Formula & Symmetry & System & Theory & Remark & Surface energy σ [J/m^2] \\
\hline
RuIrO4 & Cmmm & (010) surface, 9.5 Å film & LDA (VWN) & doubtful: it includes the strain energy of another functional's geometry & 1.76 \\
ordered In$_{0.4}$Ga$_{0.6}$As$_{0.2}$Sb$_{0.8}$ & Imm2 & (100) slab, 4.4 Å thick film & WC & doubtful: it includes the strain energy of another functional's geometry & 0.44 \\